Calculated properties

Crystal; Symmetry; Functional; Result
InAu₂Ge; Pmmn, No. 59; r²SCAN; bulk modulus 93 GPa
Pd₅Se₄; P2₁/c, No. 14; r2SCAN, from the optical spectrum; plasma energy of the free electrons 2.78 eV